DFT results

- YCuTl5 in P4/mmm, on the lattice of YCuIn5: r²SCAN calculated electronic band gap 0.00 eV
- Ta3Nb3MoW2Mn3 in Imm2: MACE-MPA-0 (machine-learned potential) Voigt–Reuss–Hill shear modulus 93.48 GPa, polycrystalline Young's modulus (Hill) 250.8 GPa, ω_max(Γ) of the simulation cell 229.4 1/cm, ΔE_mix vs. F-43m TaNbMoMn and F-43m TaNbWMn 1.734 meV atom⁻¹, Hill-averaged Poisson ratio 0.341, longitudinal wave velocity of the polycrystalline aggregate 5.536 km/s
- Ta5VC3 in P3m1: DFT-LDA N(E) within ~0.2 eV of E_F 0.289 states/eV per atom
- AuZrAsO5 in C2/c: r2SCAN0+SOC calculated minimum direct band gap 4.211 eV
- MoTlOCl4 in C2, +1.5% biaxial strain in the (100) plane, other dimensions held: optB86b-vdW+U highest spin magnetic moment among all atomic sites 0.937 μ_B
- MgSnHg2S4 in Cm: r²SCAN lowest zone-centre optic mode frequency (negative when imaginary) 24.63 1/cm
- Cs2SrMg2S4 in C2/m, -0.8% biaxial strain in the (001) plane: HSE longest S bond length in the first coordination shell 2.506 Å, strain component in the direction normal to (001) 0.427 %
- karelianite (V2O3), +2.4% uniaxial strain along [0001]: r²SCAN mean transverse normal strain -0.843 %
- ordered Mg0.5Hg0.5S in C2/m: HSE calculated electronic band gap 2.62 eV
- kesterite Ag2ZnSnTe4, +0.75% biaxial strain in the (001) plane: GGA-PBEsol (remark: without LO-TO splitting) ω_max(Γ) 176 1/cm
- ordered Ta0.5Nb0.5BiO5 in Amm2: r²SCAN (remark: doubtful) directionally averaged hole effective mass (harmonic mean) 4.024 m_0
- Sr2CaO3 in P-3m1: HSE calculated minimum direct band gap 5.064 eV